Calculated properties

ScF3(100) at its fivefold site, ligand transfer F* + SOCl2 → Cl* + SOFCl, which hands Cl to a top Sc atom (originally bonded to 5 F), 1.62 nm² cell / r2SCAN+rVV10 / Cl-Sc distance at the transition state (a bond that the reaction forms): 2.45 Å / S-F distance at the transition state (a bond that the reaction forms): 2.14 Å / S-Cl distance at the transition state (a bond that the reaction breaks): 2.79 Å / lower bound on the transition state's imaginary frequency: 94 cm-1